Simulation summary

formula, symmetry, functional, result
TlGa2Cl7, "C2, monoclinic", HSE06, calculated direct band gap 5.74 eV
BaHg2Bi2, P-3m1, r2SCAN+rVV10, mass density 9.25 g cm⁻³; E_hull (compound itself excluded from the hull) 94 meV per atom; atomisation energy per atom 2.14 eV atom⁻¹; N(EF) 0.162 per eV per atom
BaGaH5, "R32, rhombohedral", PBE, E_f -0.23 eV atom⁻¹
KPd3IrTe5, R3m, r2SCAN+rVV10, solar absorptivity of a planar surface 41 %; middle principal plasma frequency normalised by the highest 1; spectrally averaged (400–700 nm) volume-normalised absorption of a small nanosphere in water 28.8 μm² per μm³